First-principles data

compound; space group; theory; absorption of a small sphere in water (400 to 700 nm) [μm²/μm³]; absorption of a small sphere in water (700 to 1350 nm) [μm²/μm³]
NiTeF₂; R3̄m, No. 166; r²SCAN+U+rVV10; 21; 0.57
ZrNbFe₄; F4̄3m, No. 216; DFT (r2SCAN); 11; 3.4
Ta₂MoIr; Fm3̄m, No. 225; DFT (r2SCAN); 6.7; 4.0
Ca₃RhIn; Fmmm, No. 69; DFT (r2SCAN); 32; 6.2
Ta₆S; P1̄, No. 2; DFT (r2SCAN); 11; 3.7
SrCaRh₂Si₂; P4mm, No. 99; DFT (r2SCAN); 24; 8.4
Ca₂Au₇Zn; P4̄m2, No. 115; DFT (r2SCAN); 29; 5.3
Pd₈Se; I4/mmm, No. 139; DFT (r2SCAN); 16; 2.3